{"formula": "amorphous In-Zn-O with In:Zn = 5:1", "case": "O atom (bonded to 3 In; 3.38 Å from the defect) at an O vacancy (charge +2; the missing O was bonded to 2 In and 2 Zn; nearest metals Zn at 2.3 Å, In at 2.4 Å, In at 2.4 Å, Zn at 2.7 Å and In at 3.8 Å)", "xc": "LAK on r2SCAN geometries", "remark": "such values missed their lab check; a learned potential made the glass", "¹⁷O quadrupole coupling constant (C_Q) [MHz]": 4.92}
{"formula": "amorphous In-Ga-Zn-O (In:Ga:Zn = 2:3:1)", "case": "O atom (bonded to 1 In and 2 Ga; to 3 Ga without the defect; 2.80 Å from the defect) at an O vacancy (charge +2; the missing O was bonded to 1 In and 2 Ga; nearest metals Ga at 2.0 Å, In at 2.0 Å, Ga at 3.0 Å, Ga at 3.1 Å and Ga at 3.5 Å)", "xc": "HSE06 on r2SCAN geometries", "remark": "such values missed their lab check; a learned potential made the glass", "¹⁷O quadrupole coupling constant (C_Q) [MHz]": 5.89}
{"formula": "amorphous In-Ga-Zn-O (In:Ga:Zn = 2:1:3)", "case": "O atom (bonded to 1 Ga and 3 Zn at 1.87 to 2.10 Å), defect-free, melt-quenched sample 3", "xc": "HSE06 on r2SCAN geometries", "remark": "such values missed their lab check; a learned potential made the glass", "¹⁷O quadrupole coupling constant (C_Q) [MHz]": -2.86}
{"formula": "amorphous In-Ga-Zn-O (In:Ga:Zn = 1:2:1)", "case": "O atom (bonded to 1 In, 1 Ga and 1 Zn; 2.66 Å from the defect) at interstitial H (charge +1; as a hydroxyl; nearest metals Ga at 2.4 Å, Zn at 2.6 Å, Ga at 2.7 Å, Ga at 3.3 Å and In at 3.4 Å)", "xc": "LAK on r2SCAN geometries", "remark": "such values missed their lab check; a learned potential made the glass", "¹⁷O quadrupole coupling constant (C_Q) [MHz]": 5.54}
{"formula": "amorphous In-Ga-O with In:Ga = 1:5", "case": "O atom (neighbours Ga at 1.88 Å (which has 5 O), Ga at 1.91 Å (4 O), Ga at 2.00 Å (4 O); 2.5 Å from the defect) at interstitial H (charge -1; as H on metal; nearest metals Ga at 1.6 Å, Ga at 2.3 Å, Ga at 2.4 Å, Ga at 2.8 Å and Ga at 3.0 Å)", "xc": "LAK on r2SCAN geometries", "remark": "such values missed their lab check; a learned potential made the glass; usually not the lowest form at this charge", "¹⁷O quadrupole coupling constant (C_Q) [MHz]": 4.47, "asymmetry ηQ of the quadrupole coupling tensor": 0.88}
{"formula": "amorphous Ga-Zn oxide (Ga:Zn = 5:1)", "case": "O atom (bonded to 3 Ga; 2.81 Å from the defect) at interstitial H (charge -1; as a hydroxyl; nearest metals Ga at 2.4 Å, Zn at 2.5 Å, Zn at 2.5 Å, Ga at 2.6 Å and Ga at 2.7 Å)", "xc": "r²SCAN", "remark": "such values missed their lab check; a learned potential made the glass; metals trap two of the electrons; includes a lasting rearrangement of the glass", "¹⁷O quadrupole coupling constant (C_Q) [MHz]": 5.84, "asymmetry ηQ of the quadrupole coupling tensor": 0.19}
{"formula": "amorphous In-Ga-Zn-O (In:Ga:Zn = 3:2:1)", "case": "O atom (bonded to 3 In; 2.54 Å from the defect) at interstitial H (charge -1; as H on metal; nearest metals In at 1.9 Å, In at 2.2 Å, In at 2.7 Å, In at 2.8 Å and Ga at 2.9 Å)", "xc": "LAK on r2SCAN geometries", "remark": "such values missed their lab check; a learned potential made the glass; usually not the lowest form at this charge", "¹⁷O quadrupole coupling constant (C_Q) [MHz]": 3.94}
{"formula": "amorphous Ga2O3", "case": "O atom (bonded to 3 Ga; 2.31 Å from the defect) at an O vacancy holding one H (charge +1; as H on metal; the missing O was bonded to 3 Ga; nearest metals Ga at 1.9 Å, Ga at 2.2 Å, Ga at 2.6 Å, Ga at 2.7 Å and Ga at 2.9 Å)", "xc": "HSE06 on r2SCAN geometries", "remark": "such values missed their lab check; a learned potential made the glass", "¹⁷O quadrupole coupling constant (C_Q) [MHz]": 5.35}
{"formula": "amorphous In-Ga-Zn-O (In:Ga:Zn = 5:1:3)", "case": "O atom (bonded to 4 In and 1 Zn; 3.08 Å from the defect) at an O vacancy holding one H (charge +1; as H on metal; the missing O was bonded to 2 In and 2 Zn; nearest metals In at 1.9 Å, Zn at 2.0 Å, Zn at 2.4 Å, In at 2.6 Å and Ga at 3.5 Å)", "xc": "LAK on r2SCAN geometries", "remark": "such values missed their lab check; a learned potential made the glass", "¹⁷O quadrupole coupling constant (C_Q) [MHz]": -2.22}
{"formula": "amorphous In-Ga-O with In:Ga = 2:1", "case": "O atom (bonded to 4 In; 3.97 Å from the defect) at an O vacancy holding one H (charge +1; as H on metal; the missing O was bonded to 2 In and 1 Ga; nearest metals Ga at 1.9 Å, In at 2.1 Å, In at 2.7 Å, In at 3.3 Å and In at 3.5 Å)", "xc": "LAK on r2SCAN geometries", "remark": "such values missed their lab check; a learned potential made the glass", "¹⁷O quadrupole coupling constant (C_Q) [MHz]": 3.01}
{"formula": "amorphous In-Zn-O with In:Zn = 1:2", "case": "O atom (bonded to 2 In and 2 Zn; 3.71 Å from the defect) at an O vacancy holding two H (charge +2; as one H on metal and a hydroxyl; the missing O was bonded to 2 In and 2 Zn; nearest metals Zn at 1.9 Å, In at 2.4 Å, Zn at 2.7 Å, In at 2.7 Å and Zn at 3.1 Å)", "xc": "LAK on r2SCAN geometries", "remark": "such values missed their lab check; a learned potential made the glass", "¹⁷O quadrupole coupling constant (C_Q) [MHz]": 2.51}
{"formula": "amorphous In-Zn-O with In:Zn = 2:1", "case": "O atom (neighbours In at 2.10 Å (which has 5 O), In at 2.11 Å (5 O), In at 2.14 Å (5 O); 2.44 Å from the defect) at an O vacancy holding two H (charge 0; as two H on metals; the missing O was bonded to 4 In; nearest metals In at 2.1 Å, In at 2.3 Å, In at 2.4 Å, In at 2.8 Å and Zn at 3.7 Å)", "xc": "LAK on r2SCAN geometries", "remark": "such values missed their lab check; a learned potential made the glass", "¹⁷O quadrupole coupling constant (C_Q) [MHz]": 4.48, "asymmetry ηQ of the quadrupole coupling tensor": 0.56}